{"compound": "rutile tin(IV) oxide", "system": "Zn-on-Sn substitution complexed with a Sb-on-Sn substitution, net charge -1 e", "method": "r2SCAN meta-GGA", "remark": "such values missed their lab check, which had only other elements", "initial-state Sn 3d BE shift vs. pristine bulk (one atom, 4.6 Å from defect center) [eV]": -0.46, "initial-state Sn 3d BE shift vs. pristine bulk (one atom, 4.7 Å from defect center) [eV]": -0.68, "initial-state Sn 3d BE shift vs. pristine bulk (one atom, 4.8 Å from defect center) [eV]": -0.05}